First-principles data

Q: What does LDA (VWN) give for NdOBr (neodymium oxide bromide) (P4/nmm)?
A: The max. atomic spin moment m_s is 2.992 μ_B.

Task: estimate the rVV10 result for CuBaSi (100) (P4/nmm) (4.2 Å thick).
Answer: workfunction 3.6 eV

Q: What does DFT-HSE06 give for C replacing N (C_N) in Ga4NAs2Sb (I-4) (1/4 substitution) (remark: doubtful: it includes the strain energy of another functional's geometry)?
A: The substitution energy E_sub is 1.9 eV.

Task: estimate the MACE-MPA-0 (machine-learned potential) result for Tl3AsO4 (P63).
Answer: enthalpy of formation -1.2 eV atom⁻¹